First-principles data

Pd2CoAu in P4/mmm by optB86b-vdW -> near-Fermi-level density of states (DOS, window half-width ≈ 0.2 eV) 0.914 states/eV per atom, average v$_{F}$ 3.395 10⁵ m/s, spin polarization around the Fermi energy -66.48 %, maximum atom-resolved spin moment 2.002 Bohr magnetons
RuTe$_{5}$ in Cmmm, at 1.5 GPa by HSE06 -> near-Fermi-level density of states (DOS, window half-width ≈ 0.2 eV) 0.405 states/eV per atom
TaPt$_{2}$ in Immm, at 3 GPa by PBEsol -> near-Fermi-level density of states (DOS, window half-width ≈ 0.2 eV) 0.498 states/eV per atom, average v$_{F}$ 6.321 10⁵ m/s
HfWSi$_{2}$C$_{4}$ in P3m1 by HSE06 -> near-Fermi-level density of states (DOS, window half-width ≈ 0.2 eV) 0.240 states/eV per atom
Co3Si in Pm-3m, +1.5% biaxial strain in the (111) plane by r²SCAN (remark: doubtful: the run may have ended in a false, metastable or unconverged electronic or spin state) -> near-Fermi-level density of states (DOS, window half-width ≈ 0.2 eV) 0.930 states/eV per atom, average v$_{F}$ 3.086 10⁵ m/s, spin polarization around the Fermi energy -46.81 %, maximum atom-resolved spin moment 1.505 Bohr magnetons, strain energy per atom 15.59 meV/atom, average in-plane normal stress (+ tensile, − compressive) 4.019 GPa
TiRhCuGa in F$\bar{4}$3m, +2.4% biaxial strain in the (111) plane, other dimensions held by HSE06 -> near-Fermi-level density of states (DOS, window half-width ≈ 0.2 eV) 0.630 states/eV per atom, average v$_{F}$ 3.786 10⁵ m/s, strain energy per atom 18.67 meV/atom, average in-plane normal stress (+ tensile, − compressive) 8.519 GPa
Mn$_{2}$CoGa in F$\bar{4}$3m by mBEEF -> near-Fermi-level density of states (DOS, window half-width ≈ 0.2 eV) 0.325 states/eV per atom, average v$_{F}$ 5.392 10⁵ m/s, spin polarization around the Fermi energy 40.15 %, maximum atom-resolved spin moment 3.641 Bohr magnetons
SrAlO3 in Pm-3m by r²SCAN -> near-Fermi-level density of states (DOS, window half-width ≈ 0.2 eV) 0.749 states/eV per atom
NiBi2 in C2/m, at 0.5 GPa by r²SCAN -> near-Fermi-level density of states (DOS, window half-width ≈ 0.2 eV) 0.448 states/eV per atom
ZrAgAu$_{4}$ in F$\bar{4}$3m, on the lattice of ZrAgCu4 by LDA -> near-Fermi-level density of states (DOS, window half-width ≈ 0.2 eV) 0.362 states/eV per atom
TiNbMoSi$_{5}$ in P4/mmm, on the lattice of TiNbMoAl5 by LDA -> near-Fermi-level density of states (DOS, window half-width ≈ 0.2 eV) 1.018 states/eV per atom
AgPdSn in Cm, on the lattice of AgInSn by PBEsol -> near-Fermi-level density of states (DOS, window half-width ≈ 0.2 eV) 0.493 states/eV per atom, average v$_{F}$ 5.924 10⁵ m/s, direction-averaged ω$_{p}$ 5.202 eV, ρ × λ (directional average) 13.60 10⁻¹⁶ Ω m²
NbF4 in I4/mmm, +2% uniaxial strain along [100] by r²SCAN+rVV10+SOC -> near-Fermi-level density of states (DOS, window half-width ≈ 0.2 eV) 0.386 states/eV per atom, strain energy per atom 4.422 meV/atom, σ (uniaxial, tension positive) 5.572 GPa
Ti$_{4}$PdAg$_{3}$ in P4/mmm by vdW-DF3-opt1 -> near-Fermi-level density of states (DOS, window half-width ≈ 0.2 eV) 1.200 states/eV per atom
Zr2PdAl3 in R-3m by PBEsol -> near-Fermi-level density of states (DOS, window half-width ≈ 0.2 eV) 0.996 states/eV per atom, arithmetic mean of the Voigt and Reuss shear moduli 77.38 GPa, VRH-averaged elastic modulus E 194.8 GPa, elastic constant C$_{11}$ 242.6 GPa, elastic constant C$_{12}$ 68.74 GPa, elastic constant C$_{13}$ 85.89 GPa
Mn$_{2}$CoGe in F$\bar{4}$3m, +3% shear strain between [110] and [001] by LDA (remark: doubtful) -> near-Fermi-level density of states (DOS, window half-width ≈ 0.2 eV) 1.036 states/eV per atom, average v$_{F}$ 1.137 10⁵ m/s, spin polarization around the Fermi energy 75.26 %, maximum atom-resolved spin moment 2.920 Bohr magnetons